Formula & System & Method & Remark & Result \\
\hline
β-Si$_{3}$N$_{4}$(0001) with NH$_{2}$ and NH coverages of 6.0 and 6.0 nm⁻² & band of the antisymmetric N-H stretch of weakly hydrogen-bonded NH2 bonded to Hf and Si (one mode per cell) at the reacting site after the step N-H* + HfBr4 → N-HfBr3* + HBr, 1.5 nm² per periodic cell & DFT (PBEsol) & such values missed their lab check in r2SCAN+rVV10; the product may have lower forms & harmonic vibrational frequency 3409 1/cm \\
near-interfacial B atom occupying one Si site in a stack of SiO$_{2}$ on the polar planes of 4H-SiC & 1.5 Å into the amorphous SiO2 from interface 2, the C face, (000-1), of 4H-SiC against SiO2, at a site bonded to 1 C + 3 O & DFT (r2SCAN) & one site in one model; the same calculation in HSE06 missed its lab check & U_eff = E(q+1) + E(q−1) − 2E(q) at q = 0 0.97 eV \\
c-Si & substitutional sulfur dopant (S$_{Si}$), charge q = 0, n$_{def}$ = 1×10²⁰ cm⁻³ & r²SCAN + T-matrix and Boltzmann transport & this method missed its lab check; rough, as its electronic state depends on the k-points; sensitive to a small gap between the defect's levels & κ$_{L}$ at 200 K 79.0 W m-1 K-1; κ$_{L}$ at 400 K 47.6 W m-1 K-1; κ$_{L}$ at 600 K 35.1 W m-1 K-1 \\
reconstructed F-terminated a-Al$_{2}$O$_{3}$ surface & one impact of a neutral 15 eV Ar atom, θ = 0°, impact point 0.1 Å from the uppermost Al atom, impact parameter 0.84 Å to an F at +1.3 Å and 0.10 Å to an Al at 0 Å relative to the top, T$_{s}$ = 0 K, depth positive below the highest host atom, negative above & r²SCAN molecular dynamics & one trajectory, not a mean; a learned potential made the glass & slab KE at t = 1.3 fs 0.00 eV; slab KE at t = 8.9 fs 0.00 eV; slab KE at t = 16.7 fs 0.09 eV; slab KE at t = 23.5 fs 1.72 eV; slab KE at t = 25.5 fs 2.97 eV; slab KE at t = 37.2 fs 8.15 eV \\
AlClF2 adsorbed on Al-terminated Ni2Al3(10-11) & - & optB88-vdW//rev-vdW-DF2 & the same calculation in rev-vdW-DF2 missed its lab check on binding energies & ΔG$_{ads}$ (harmonic approximation, 200 °C, 10 Pa) -1.38 eV; ΔG$_{ads}$ (harmonic approximation, 300 °C, 10 Pa) -1.12 eV; ΔG$_{ads}$ (harmonic approximation, 400 °C, 10 Pa) -0.86 eV \\
single Nb atom adsorbed on Mo(211) & - & transition-state theory on r²SCAN+rVV10 & this method missed its lab check on barriers; the slab's magnetism may be an artefact; the prefactor is assumed, and may be tenfold off & per-path rate constant for adatom exchange with a surface atom at 25 °C 1.3e-10 s⁻¹; per-path rate constant for adatom exchange with a surface atom at 100 °C 3.9e-06 s⁻¹; per-path rate constant for adatom exchange with a surface atom at 250 °C 0.50 s⁻¹; per-path rate constant for adatom exchange with a surface atom at 400 °C 340 s⁻¹ \\
reaction Ni(CH2CHCH2)(Cp)* → Ni(CH2CCH2)(Cp)* + H* on Si-terminated NiSi2(111) precovered with 2.6 N(CH3)2 per nm² & slab cell with a surface area of 1.15 nm² & RPBE//rev-vdW-DF2 & the reactant is unbound in this method, so this means little & activation energy from the adsorbed reactant 1.68 eV \\
4H-SiC & boron-magnesium pair (B$_{Si}$–Mg$_{Si}$), 4H polytype, charge +1, spin 1, on the quasi-cubic site of Si and the quasi-cubic site of Si, about C1 symmetry, nucleus: C with 4 Si at 1.88 to 1.90 Å, 2.93 Å from the atom with the most spin & r²SCAN on HSE06 geometries & - & spin density integrated over the atom's Voronoi cell 0.060 electrons \\